First-principles data

| compound | space group | case | method | result |
|---|---|---|---|---|
| Lu2HfS5 | C2/m | temperature: 300 | Boltzmann equation in r2SCAN+rVV10 | mean κ_lat at T = 300 K obtained by solving the phonon Boltzmann equation with r2SCAN force constants 5.96 W/m-K; lowest directional κ_L at 300 K (r2SCAN+vdW) 2.36 W/m-K; ratio of the largest to the smallest principal lattice thermal conductivity at 300 K in r2SCAN with van der Waals interactions 3.8; mode-averaged phonon linewidth normalized by frequency at 300 K in r2SCAN with van der Waals corrections 1.8 %; proportion of κ_L due to wave-like phonon tunnelling at 300 K (Boltzmann equation, r2SCAN) 2.00 % |
| cubic pyrochlore yttrium pyrogermanate | - | temperature: 300 | Boltzmann equation in r2SCAN | mean κ_lat at T = 300 K obtained by solving the phonon Boltzmann equation with r2SCAN force constants 7.69 W/m-K; smallest principal value of the lattice thermal conductivity tensor at 300 K from the Boltzmann transport equation with r²SCAN 7.69 W/m-K; r2SCAN Boltzmann-transport lattice thermal conductivity anisotropy (highest/lowest direction) at 300 K 1.00; r2SCAN BTE mode-averaged phonon linewidth normalized by frequency at 300 K 2.32 %; proportion of κ_L due to wave-like phonon tunnelling at 300 K (Boltzmann equation, r2SCAN) 7.63 % |
| Cd4In6Sb12Te | I-43m | temperature: 300 | Boltzmann equation in r2SCAN | mean κ_lat at T = 300 K obtained by solving the phonon Boltzmann equation with r2SCAN force constants 2.83 W/m-K; smallest principal value of the lattice thermal conductivity tensor at 300 K from the Boltzmann transport equation with r²SCAN 2.83 W/m-K; r2SCAN Boltzmann-transport lattice thermal conductivity anisotropy (highest/lowest direction) at 300 K 1.00; r2SCAN BTE mode-averaged phonon linewidth normalized by frequency at 300 K 1.73 %; proportion of κ_L due to wave-like phonon tunnelling at 300 K (Boltzmann equation, r2SCAN) 3.85 % |
| Ra6TmAc(BO3)6 | R-3 | temperature: 300 | Boltzmann equation in r2SCAN | mean κ_lat at T = 300 K obtained by solving the phonon Boltzmann equation with r2SCAN force constants 0.64 W/m-K; smallest principal value of the lattice thermal conductivity tensor at 300 K from the Boltzmann transport equation with r²SCAN 0.57 W/m-K; r2SCAN Boltzmann-transport lattice thermal conductivity anisotropy (highest/lowest direction) at 300 K 1.36; r2SCAN BTE mode-averaged phonon linewidth normalized by frequency at 300 K 7.92 %; proportion of κ_L due to wave-like phonon tunnelling at 300 K (Boltzmann equation, r2SCAN) 50.35 % |
| LaAcAl2O6 | Fm-3m | temperature: 300 | Boltzmann equation in r2SCAN | mean κ_lat at T = 300 K obtained by solving the phonon Boltzmann equation with r2SCAN force constants 9.02 W/m-K; minimum over directions of the r2SCAN lattice thermal conductivity (LTC) at 300 K 9.00 W/m-K; r2SCAN Boltzmann-transport lattice thermal conductivity anisotropy (highest/lowest direction) at 300 K 1.00; r2SCAN BTE mode-averaged phonon linewidth normalized by frequency at 300 K 2.20 %; proportion of κ_L due to wave-like phonon tunnelling at 300 K (Boltzmann equation, r2SCAN) 7.00 % |
| GaSiSe | R-3m | temperature: 300 | Boltzmann equation in r2SCAN+D4 | mean κ_lat at T = 300 K obtained by solving the phonon Boltzmann equation with r2SCAN force constants 24.84 W/m-K; smallest principal value of the lattice thermal conductivity tensor at 300 K from the Boltzmann transport equation with r²SCAN 2.19 W/m-K; ratio of the largest to the smallest principal lattice thermal conductivity at 300 K in r2SCAN with van der Waals interactions 16.5; mode-averaged phonon linewidth normalized by frequency at 300 K in r2SCAN with van der Waals corrections 0.6 %; proportion of κ_L due to wave-like phonon tunnelling at 300 K (Boltzmann equation, r2SCAN) 0.18 % |
| MgCd2As2 | I4_1/acd | temperature: 300 | Boltzmann equation in r2SCAN+rVV10 | mean κ_lat at T = 300 K obtained by solving the phonon Boltzmann equation with r2SCAN force constants 0.81 W/m-K; smallest principal value of the lattice thermal conductivity tensor at 300 K from the Boltzmann transport equation with r²SCAN 0.70 W/m-K; r2SCAN Boltzmann-transport lattice thermal conductivity anisotropy (highest/lowest direction) at 300 K 1.24; mode-averaged phonon linewidth normalized by frequency at 300 K in r2SCAN with van der Waals corrections 3.6 %; wave-like tunneling fraction of the lattice thermal conductivity at 300 K from r2SCAN with van der Waals corrections 32 % |
| β′-molybdenum trioxide | - | temperature: 300 | Boltzmann equation in r2SCAN | mean κ_lat at T = 300 K obtained by solving the phonon Boltzmann equation with r2SCAN force constants 4.64 W/m-K; smallest principal value of the lattice thermal conductivity tensor at 300 K from the Boltzmann transport equation with r²SCAN 3.04 W/m-K; r2SCAN Boltzmann-transport lattice thermal conductivity anisotropy (highest/lowest direction) at 300 K 2.44; r2SCAN BTE mode-averaged phonon linewidth normalized by frequency at 300 K 2.38 %; proportion of κ_L due to wave-like phonon tunnelling at 300 K (Boltzmann equation, r2SCAN) 17.34 % |